Simulation summary

DFT (r2SCAN) run on Hf3N (hafnium nitride) [#182] finished: plasma energy (a) = 1.4 eV, plasma energy (c) = 3.0 eV
DFT (r2SCAN) run on Sr3Al2Si2 [Immm] finished: plasma energy = 2.3 eV, root mean square Fermi speed = 0.47 ×10⁶ m/s, coupling weighted logarithmic mean phonon energy = 18 meV, coupling weighted root mean square phonon energy = 22 meV, lambda times mean square phonon energy = 130 meV², phonon energy below which half of lambda lies = 20 meV
DFT (r2SCAN) run on SrPd5 [P6/mmm] finished: plasma energy = 4.7 eV, root mean square Fermi speed = 0.42 ×10⁶ m/s, states of both spins at Fermi level = 0.87 per eV per atom, electron phonon coupling lambda = 0.37, transport electron phonon coupling = 0.40, phonon energy below which half of the transport coupling lies = 10 meV
DFT (r2SCAN) run on HfCuGe2 [P4/nmm] finished: plasma energy = 4.9 eV, root mean square Fermi speed = 0.63 ×10⁶ m/s, states of both spins at Fermi level = 0.37 per eV per atom, electron phonon coupling lambda = 0.44, transport electron phonon coupling = 0.45, phonon energy below which half of the transport coupling lies = 17 meV
PBEsol with spin–orbit coupling run on fluorite-type AuGa2 finished: plasma energy = 7.2 eV, root mean square Fermi speed = 1.11 ×10⁶ m/s, states of both spins at Fermi level = 0.31 per eV per atom, electron phonon coupling lambda = 0.51, transport electron phonon coupling = 0.47, phonon energy below which half of the transport coupling lies = 11 meV [experimental value: electron–phonon coupling constant 0.442 (fluorite, single crystal, by McMillan's formula, from measured Tc, assuming mu* = 0.1)]
DFT (r2SCAN) run on Sc3RhAl3Si2 [P-62m] finished: plasma energy (a) = 2.8 eV, plasma energy (c) = 2.8 eV
DFT (r2SCAN) run on KCu4Se3 [P4/mmm] finished: plasma energy (a) = 2.6 eV, plasma energy (c) = 1.2 eV
DFT (r2SCAN) run on Y2Pt2In [P4/mbm] finished: plasma energy (a) = 4.2 eV, plasma energy (c) = 4.6 eV